Calculated properties

With DFT (PBEsol), we obtain for Ru3Zn [P-6m2] (+2% biaxial strain in the (10-10) plane, other dimensions held) a density of states N(E) averaged over approximately EF ± 0.2 eV of 0.598 states/eV per atom, a mean Fermi velocity ⟨vF⟩ of 4.858 10⁵ m/s, a strain energy per atom of 19.63 meV per atom and an average in-plane stress (tensile positive) of 11.06 GPa. With HSE06 hybrid DFT, we obtain for Al3Ga2N3P2 [R3m, #160] a density of states N(E) averaged over approximately EF ± 0.2 eV of 0.029 states/eV per atom. With BLYP, we obtain for La2MgCa [Fm-3m, #225] a density of states N(E) averaged over approximately EF ± 0.2 eV of 0.987 states/eV per atom, a mean Fermi velocity ⟨vF⟩ of 3.538 10⁵ m/s, a GH of 14.60 GPa, a Hill-averaged Young's modulus of 37.32 GPa, a C11 of 35.37 GPa and a C12 of 24.28 GPa. Calculations on GaRu2Ge [Fm-3m, #225] with HSE06 hybrid DFT yield a density of states N(E) averaged over approximately EF ± 0.2 eV of 0.206 states/eV per atom and a mean Fermi velocity ⟨vF⟩ of 10.47 10⁵ m/s. With r2SCAN-L, we obtain for purple plague (gold dialuminide) [Fm-3m, #225] a density of states N(E) averaged over approximately EF ± 0.2 eV of 0.309 states/eV per atom and a mean Fermi velocity ⟨vF⟩ of 10.76 10⁵ m/s. Calculations on Au2AgZn [P4/mmm] (at 4 GPa) with MS-B86bl yield a density of states N(E) averaged over approximately EF ± 0.2 eV of 0.265 states/eV per atom and a mean Fermi velocity ⟨vF⟩ of 11.97 10⁵ m/s. Calculations on TlTa3 [P4/mmm, #123] (4.5 GPa) with HISS yield a density of states N(E) averaged over approximately EF ± 0.2 eV of 0.364 states/eV per atom and a mean Fermi velocity ⟨vF⟩ of 4.657 10⁵ m/s. Calculations on beta-TiBr3 [P63/mcm] with rVV10 (remark: doubtful: the k-mesh, or the interpolation on it, may be too coarse) yield a density of states N(E) averaged over approximately EF ± 0.2 eV of 1.073 states/eV per atom, an electron spin polarization in an energy window around EF of 55.79 % and a maximum local spin moment of 0.141 Bohr magnetons. With PBEsol+SOC, we obtain for GdNi4In [F-43m] a density of states N(E) averaged over approximately EF ± 0.2 eV of 0.677 states/eV per atom, a maximum local spin moment of 6.737 Bohr magnetons and a maximum magnitude of the site-projected orbital moment of 0.035 Bohr magnetons. With HSE06 hybrid DFT, we obtain for ScGd3O [Pm-3m, #221] (remark: not the ground state) a density of states N(E) averaged over approximately EF ± 0.2 eV of 0.472 states/eV per atom, an electron spin polarization in an energy window around EF of 17.37 %, a GH of 41.54 GPa, a Hill-averaged Young's modulus of 103.5 GPa, a C11 of 102.6 GPa and a C12 of 50.51 GPa. Calculations on CuWTi [P4/nmm, #129] ((110) plane strained biaxially by +2.4%) with r2SCAN meta-GGA yield a density of states N(E) averaged over approximately EF ± 0.2 eV of 0.508 states/eV per atom, a free-carrier plasma energy averaged over all directions of 4.260 eV, an orientation-averaged ρλ product of 12.63 10⁻¹⁶ Ω m², a strain energy per atom of 16.68 meV per atom and an average in-plane stress (tensile positive) of 7.299 GPa. Calculations on AgCuY [Cmcm, #63] with HSE06 hybrid DFT yield a density of states N(E) averaged over approximately EF ± 0.2 eV of 0.548 states/eV per atom.